Calculated properties

compound & symmetry & system & method & remark & result \\
\hline
tetragonal Co2YSi2(1 0 0) surface & I4/mmm, tetragonal & 5.7 Å thick film & r²SCAN & doubtful & average DOS within approximately ±0.2 eV of the Fermi level 0.745 states/eV per atom \\
rhombohedral AlCuRu4Mo2 & R-3m, rhombohedral & - & SevenNet-l3i5 (machine-learned potential) & - & wavenumber of the lowest-lying optical phonon at the Brillouin zone centre (negative if imaginary) 92.34 1/cm \\
TiPd4 & I4/m & (001) surface, 7.7 Å film & mBEEF & - & average DOS within approximately ±0.2 eV of the Fermi level 0.705 states/eV per atom \\
CoPt2Ni4 & R3m & (11-20) surface, 6.5 Å film & LDA & - & total magnetic moment per atom 0.78 μB/atom \\
orthorhombic CuLaBaS3 & Pnma, orthorhombic & Pb on the Cu site, on 1 of 8 sublattice sites & r²SCAN & - & substitution energy 2.93 eV \\
monoclinic Sn2BaO3 & C2, monoclinic & neutral Sn self-interstitial, cell size N_atoms = 36 & HSE & doubtful & theoretical largest eigenvalue gap in the neighborhood of the Fermi level 0.781 eV \\
orthorhombic Ca2GeP2 & Cmc21, orthorhombic & - & HSE & - & theoretical band gap 0.64 eV \\
trigonal Ag2AuLa6 & P-3m1, trigonal & - & HSE & - & average DOS within approximately ±0.2 eV of the Fermi level 0.687 states/eV per atom \\